free-standing HfO2 slab (parent phase: polar orthorhombic Pca21, orientation: (100), cation layers: 6), c-axis polarization, 2 NH3 added to each side of the slab, in-plane cell area 25 Å² / r2SCAN+rVV10 (remark: not checked against measurements; the bare film is only metastable; it may have no barrier to the lower form; only metastable) / ΔE_ads per NH3 vs. the bare slab (exothermic if negative): -1.080 eV
T-phase (P42/nmc) Hf0.5Zr0.5O2 (110) film with 6 layers of metal ions and vacuum on both sides, alternating Hf/Zr planes, NH replacing O at a coverage of 2 per 26 Å² per side, indexed to a 3.6 × 3.6 × 5.2 Å cell / one-shot HSE06 on r2SCAN+rVV10 orbitals and geometries (remark: not checked against measurements; the bare film is only metastable; it may have no barrier to the lower form; only metastable) / ΔE_rxn of the bare slab with NH3, evolving H2O, per O exchanged for NH (negative if exothermic): 0.800 eV